Computed values

compound  case  theory  remark  molecular adsorption energy (negative if bound) [eV]
bare Ta(110)  tricarbonyl(trimethylenemethane)ruthenium adsorbed, 1.23 nm² cell  RPBE//r2SCAN+rVV10  not checked against measurements; the adsorbed molecule has a nearly broken bond  -4.53
bare ruthenium(0001)  RuO4 adsorbed on a full inhibitor layer of benzaldehyde (bound by benzaldehyde → C7H5O* + ½ H2; 2.5 per nm²), 1.57 nm² cell  rev-vdW-DF2//r2SCAN+rVV10  not checked against measurements  -1.42
amorphous Al2O3 surface with an OH density of 7.2 nm⁻²  diethylzinc adsorbed on a full inhibitor layer of aniline (bound by aniline + OH* → C6H6N* + H2O; 4.5 per nm²), 1.11 nm² cell  r2SCAN+rVV10  not checked against measurements; one patch of a glass that a learned potential made; the slab has a lower form  -0.50
amorphous SiO2 surface with an OH density of 4.1 nm⁻²  TiBr4 adsorbed on a full inhibitor layer of (dimethylamino)trimethylsilane (bound by SiMe3(NMe2) + H* → SiC3H9* + C2H7N; 2.8 per nm²), 1.45 nm² cell  r2SCAN+rVV10  not checked against measurements; one patch of a glass that a learned potential made; the slab has a lower form  -0.47